Calculated properties

crystal & space group & case & theory & remark & result \\
\hline
Pb$_4$Cd$_3$Te$_3$Se$_4$ & Cm, #8 & - & PBEsol & - & E$_{form}$ -0.40 eV per atom \\
Cd$_4$HgSeTe$_4$(010) & Cm, #8 & 9.1 Å thick layer & HISS & - & CBM depth below vacuum 3.78 eV \\
La$_2$Cu$_2$GeSn(11$\bar{2}$0) & P$\bar{6}$m2, #187 & 8.8 Å thick layer & r²SCAN+SOC & doubtful & D(E) averaged from about 0.2 eV below to about 0.2 eV above E$_F$ 0.372 states/eV per atom \\
Ca5Zn4Ga & P4/mmm & (101) surface, 7.1 Å film & vdW-DF & doubtful: it includes the strain energy of another functional's geometry & surface energy 1.02 J/m² \\
FePt$_4$(10$\bar{1}$1) & R$\bar{3}$m, #166 & 4.7 Å thick layer & r2SCAN & - & D(E) averaged from about 0.2 eV below to about 0.2 eV above E$_F$ 0.957 states/eV per atom; spin polarization near the Fermi level -16.40 %; highest spin magnetic moment among all atomic sites 3.496 μB \\
nickel monosilicide (NiSi) & Pmmn, #59 & aluminum at the nickel position (Al$_\text{Ni}$), substitution level 1/16 & r²SCAN+rVV10 & - & D(E) averaged from about 0.4 eV below to about 0.4 eV above E$_F$ 0.332 states/eV per atom \\
CuMnBiSe$_3$(010) & P2$_1$/m, #11 & 7.9 Å thick layer & HSE06 & not the ground state & magnetization M 0.83 μB per atom \\
Ag$_2$RuBr$_6$ & - & two-dimensional crystal & PBEsol & - & cell parameter a 6.790 angstrom; out-of-plane distance between the outermost atoms 2.833 angstrom \\
Mg9InSn2 & P4/mmm & Zn substituting for In, 1 in 4 & r2SCAN & - & substitutional energy 0.49 eV \\
trivanadium tetrasulfide (V$_3$S$_4$) & P6$_3$/m, #176 & oxygen at the sulfur position (O$_\text{S}$) (6-fold site), substitution level 1/16 & PBEsol+DMFT & - & largest screened d-shell local moment in the paramagnetic phase 0.635 μB; largest instantaneous d-shell magnetic moment 1.946 μB \\
Ba$_2$OHI & C2/m, #12 & - & PBEsol & - & average electron effective mass 1.12 mₑ \\
Fe2Co3Ge & P-3m1 & (10-10) surface, 10.3 Å film & r²SCAN+rVV10 & - & D(E) averaged from about 0.2 eV below to about 0.2 eV above E$_F$ 0.349 states/eV per atom; spin polarization near the Fermi level -6.93 %; highest spin magnetic moment among all atomic sites 3.270 μB \\
Hf2N2Se & P63/mmc & (11-20) surface, 7.2 Å film & r²SCAN+D3(BJ)-ATM & - & surface energy 1.61 J/m² \\
InGaS$_2$Se & Cmc2$_1$, #36 & two-dimensional crystal, 3-layer & rVV10 & - & cleaving energy 0.37 J/m² \\
ScRhAu$_2$ & I4/mmm, #139 & - & SevenNet-0 (machine-learned potential) & doubtful: it relaxed to a cell whose proportions differ from the given one's by over 8% & G$_H$ 21.84 GPa; E$_{Hill}$ 62.13 GPa; elastic constant C$_{11}$ 155.8 GPa; elastic constant C$_{12}$ 128.1 GPa; elastic constant C$_{13}$ 117.0 GPa; elastic constant C$_{33}$ 167.1 GPa \\
HgZn$_3$S$_3$Se(11$\bar{2}$0) & R3m, #160 & 5.9 Å thick layer & PBEsol & - & theoretical bandgap energy 1.76 eV \\
perovskite YGaO3 & Pnma & C substituting for O (4-fold site), 1 in 24 & HSE06 & - & theoretical largest spacing between adjacent energy levels near the Fermi level 2.522 eV; theoretical energy of the lowest unoccupied state relative to the highest occupied state 2.522 eV; total magnetization of the cell 2 μB; highest spin magnetic moment among all atomic sites 1.095 μB \\
orthorhombic copper germanium selenide & - & bismuth at the selenium position (Bi$_\text{Se}$) (next to 3 Cu and 1 Ge), substitution level 1/15 & r2SCAN & - & substitutional energy 1.79 eV \\
Rh$_6$Zn$_5$B(010) & Immm, #71 & 8.9 Å thick layer & r²SCAN+SOC & - & D(E) averaged from about 0.2 eV below to about 0.2 eV above E$_F$ 0.568 states/eV per atom \\
Ca$_2$AgIn$_5$ & I4/mmm, #139 & neutral hydrogen interstitial (H$_\text{i}$), vs. pure elements, 32 atoms/cell & PBEsol & doubtful: a reported test of magnetic order or of stability may not show what is said of it & ΔE$_f$ 0.10 eV \\
LaAg3Al2 & P6/mmm & Au substituting for Ag, 11.1% Au & r2SCAN & - & D(E) averaged from about 0.4 eV below to about 0.4 eV above E$_F$ 0.519 states/eV per atom \\
HfZrTiNi & I4/mmm, #139 & - & PET-OMat-S (machine-learned potential) & - & G$_H$ 38.69 GPa; E$_{Hill}$ 104.4 GPa; highest zone-center phonon frequency of the computed cell 237.4 cm^-1; Hf$_2$TiNi–Zr$_2$TiNi mixing energy (P4/mmm endmembers as reference) -0.580 meV atom⁻¹; VRH Poisson's ratio 0.350; aggregate compressional wave velocity V$_P$ 4.388 km/s \\
ZrTiB$_4$(11$\bar{2}$0) & P6/mmm, #191 & 7.7 Å thick layer & HSE06 & - & E$_{vac}$ − E$_F$ 4.21 eV \\
Sn3PtS7Te & R3m & Cr substituting for Pt, 1 in 4 & SevenNet-0 (machine-learned potential) & - & substitutional energy -1.15 eV \\
MgZn$_2$S$_2$Se & Cm, #8 & neutral zinc vacancy (V$_\text{Zn}$) (next to 2 S and 2 Se), 36 atoms/cell & r2SCAN & - & average displacement of first-nearest-neighbor atoms away from the defect site -0.007 angstrom; maximum displacement of a host atom from its unrelaxed position 0.101 angstrom \\
Sr$_2$Cu$_3$ZnSn$_4$ & C222, #21 & bismuth at the tin position (Bi$_\text{Sn}$) (site 1 of 3), substitution level 1/12 & r²SCAN+SOC & doubtful: it includes the strain energy of another functional's geometry & substitutional energy 0.36 eV \\
Y$_5$HfN$_6$ & C2/m, #12 & - & PBEsol & - & lowest zone-center optical phonon frequency (negative if imaginary) 129.2 cm^-1 \\
Sc$_6$In$_2$O(111) & Fm$\bar{3}$m, #225 & 20.5 Å thick layer & SG4 & - & D(E) averaged from about 0.2 eV below to about 0.2 eV above E$_F$ 1.196 states/eV per atom \\
KVSe$_2$(11$\bar{2}$0) & P6$_3$/mmc, #194 & 3.5 Å thick layer & MACE-MPA-0+D3(BJ) (machine-learned potential) & doubtful: the cells may differ in a second way, such as a distortion that only some of them made, so their differences needn't come from the stated change & surface energy 0.58 J/m² \\
Ba$_3$Sc$_2$TaO$_9$ & P$\bar{3}$m1, #164 & neutral scandium vacancy (V$_\text{Sc}$), vs. pure elements, 30 atoms/cell & MS-PBEl & doubtful: it includes the strain energy of another functional's geometry & ΔE$_f$ 14.47 eV \\
barium molybdate (BaMoO$_4$) & C2/c, #15 & calcium at the molybdenum position (Ca$_\text{Mo}$), substitution level 1/4 & HSE06 & - & theoretical energy of the lowest unoccupied state relative to the highest occupied state 2.876 eV; total magnetization of the cell 4 μB; highest spin magnetic moment among all atomic sites 0.743 μB \\
La$_5$Sn$_3$Br & P6$_3$/mcm, #193 & neutral lanthanum vacancy (V$_\text{La}$) (7-fold site), 36 atoms/cell & PBEsol & - & D(E) averaged from about 0.4 eV below to about 0.4 eV above E$_F$ 0.820 states/eV per atom \\